Simulation summary

| formula | case | method | remark | E_TS − E_IS, with the reactants adsorbed separately as the initial state [eV] |
|---|---|---|---|---|
| CH2CCH2 + O → CH2CCH + OH reaction with all species adsorbed on Ru(10-11) | - | r2SCAN+rVV10//rev-vdW-DF2 | the same calculation in rev-vdW-DF2 missed its lab check | 1.27 |
| Rh(CH2CHCH2)(CO)2 + O → Rh(CO)2 + CH2CH(CH2)O reaction with all species adsorbed on Rh(211) | - | r2SCAN+rVV10//rev-vdW-DF2 | the same calculation in rev-vdW-DF2 missed its lab check; a lower path, on which other bonds change too, may exist; the slab's lower magnetic state isn't used | 2.46 |
| reaction Ti(CH3CH(CH2)CH3)Br3* + H* → TiBr3* + CH3CH(CH3)CH3* on Al-terminated γ-TiAl(110) | - | optB88-vdW//rev-vdW-DF2 | the same calculation in rev-vdW-DF2 missed its lab check; a much lower path may exist | 1.28 |
| the reaction Ir(acac)(CO)2* + O* → Ir(acac)(CO)* + CO2* on Ir(111) | acac: acetylacetonate | rev-vdW-DF2 | this method missed its lab check; the saddle is only one stage's, and another may be higher; DFT didn't follow the whole path | 1.52 |
| MoO(C2H5)F3 + H → MoOF3 + C2H6 reaction with all species adsorbed on Mo(110) | - | optB88-vdW//rev-vdW-DF2 | the same calculation in rev-vdW-DF2 missed its lab check | 1.08 |
| the reaction Al(CH3)2Cl* + TiI4* → Al(CH3)2ClI* + TiI3* on Al-terminated Al3Ti(110) | - | r2SCAN+rVV10//rev-vdW-DF2 | the same calculation in rev-vdW-DF2 missed its lab check; an adsorbate has partly split; may include the slab's own magnetism; close to its periodic image, so may depend on the cell's size; only an estimate, as no saddle converged | 0.02 |
| CHCHCHCCHO + O → CHCHCHCCO + OH reaction with all species adsorbed on Cu(111) | - | rev-vdW-DF2 | this method missed its lab check | 1.32 |
| the reaction IrCl3* + Si* → IrCl2* + SiCl* on Si-terminated IrSi(011) (axes b < a < c) | - | rev-vdW-DF2 | this method missed its lab check; a bond is so stretched that an adsorbate may be little more than its pieces; the surface itself rearranges; a lower path, on which other bonds change too, may exist; the path may not begin at the reactant's pose | 0.33 |
| reaction TiCl4* + SiCl3* → TiCl3* + SiCl4* on Si-terminated TiSi(210) (axes b < c < a) | - | rev-vdW-DF2 | this method missed its lab check | 2.02 |
| surface reaction Ta(CH3O)(NH)(ads) + H(ads) → Ta(NH)(ads) + CH3OH(ads) on N-terminated ε-TaN(10-11) | - | optB88-vdW//rev-vdW-DF2 | the same calculation in rev-vdW-DF2 missed its lab check; only an estimate, as no saddle converged | 2.69 |
| reaction H2* + F* → HF* + H* on Mo/Si-terminated tetragonal MoSi2(110) | - | r2SCAN+rVV10//rev-vdW-DF2 | the same calculation in rev-vdW-DF2 missed its lab check | 1.21 |
| reaction SiN(CH3)2* + H* → HN(CH3)2* + Si* on Si/Ti-terminated C54-TiSi2(131) (axes a < b < c) | - | RPBE//rev-vdW-DF2 | - | 1.05 |
| RhCl(CO)2* + AlH2* -> Rh(CO)2* + AlH2Cl* on Al/Rh-terminated RhAl (110) | - | rev-vdW-DF2 | this method missed its lab check; the saddle is only one stage's, and another may be higher; DFT didn't follow the whole path; the saddle is mainly another motion than the bond's breaking | 0.38 |
| reaction Mo(N(CH3)2)2(NH)* + H* → Mo(N(CH3)2)(NH)* + HN(CH3)2* on Mo/N-terminated β-Mo2N(001) | - | RPBE//rev-vdW-DF2 | the saddle is only one stage's, and another may be higher; DFT didn't follow the whole path | 1.48 |
| the reaction CH2C* + O* → CHC* + OH* on Ni(111) | - | r2SCAN+rVV10//rev-vdW-DF2 | the same calculation in rev-vdW-DF2 missed its lab check | 1.30 |
| reaction Ni(EtCp)* + H* → Ni* + EtCpH* on Ni-terminated δ-Ni2Si(100) (axes b < a < c) | EtCpH: 1-ethylcyclopentadiene | optB88-vdW//rev-vdW-DF2 | the same calculation in rev-vdW-DF2 missed its lab check; the saddle is only one stage's, and another may be higher; DFT didn't follow the whole path | 0.70 |